First-principles data

formula  space group  case  functional  calculated energy band gap [eV]
NaBiHf2O6  #146  under uniaxial strain of +3% in the [11-20] direction, other dimensions fixed  r2SCANh  4.5
ordered VMo0.5W0.5  #47  -  HSE06  0.0
RbPtO6Br  #149  -  r2SCAN+D3(BJ)-ATM  1.7
HfCuSn  #186  ε_[1-100] = +2%, uniaxial  SCAN+rVV10  0.0
In3AlN2Sb2  #8  -  HSEsol+SOC  0.0
CsRbAuCl  #160  -  SCAN+rVV10  3.3
CdTl4P4S  #160  at 0.5 GPa  LDA  0.0
beta-HfNBr  R-3m  -  HSE06+D3(BJ)  2.7
CuF3  P6322  -  HISS  0.0
RuO4  #15  at 1.5 GPa  DD-PBE0  5.1
Te3SeO8  C2  -  HSE06  4.1
SrNi2Zn3  #191  -  PBEsol+DMFT  0.0